Calculated properties

With DFT-r2SCAN, we obtain for orthorhombic Cd4HgTe5 in Imm2 a d_max from Cd to its first coordination shell of 2.841 Å.